According to RPBE, an C atom in an interstitial site of the asymmetric 70° (10 -6 -4 1)/(8 -6 -2 -9) GB in hcp Ru (94 sites prescreened with a machine-learned potential, this one at rank 3 from the most stable, 0.99 solute atoms per square nanometre) (remark: not checked against measurements) has an energy change on moving the solute from its most stable site in bulk Ru to this site (negative if bound) of -1.36 eV.